Ge6SSe3Te2 (space group P3m1) was studied in DFT-PBEsol, where its volume per atom equals 22.7 Å^3/atom.
Within SCAN+rVV10, Bi2GaZr2Hf4 (space group Amm2) is found to have a volume per atom of 21.6 Å^3/atom.
FeV15 (space group Cmmm) (at 16 GPa) was studied in DFT-PBEsol, where its volume per atom equals 11.9 Å^3/atom.
Ge6Se5Te (space group C2/m) (-0.5% uniaxial strain along [010]) was studied in BEEF-vdW, where its volume per atom equals 25.2 Å^3/atom.
Within DFT-PBEsol, PtCo8Nb3 (space group P3m1) (at 9 GPa) is found to have a volume per atom of 11.6 Å^3/atom.
Sc2TaC2 (space group C2/c) (-1% biaxial strain in the (001) plane) was studied in DFT-PBEsol, where its volume per atom equals 14.0 Å^3/atom.
ordered Hg0.75Zn0.25Se0.75Te0.25 (space group Pm) was studied in Stillinger-Weber (force field), where its volume per atom equals 28.1 Å^3/atom.
AlRh3Gd2 (space group R-3m) (at 5 GPa) was studied in DFT-PBEsol, where its volume per atom equals 16.9 Å^3/atom.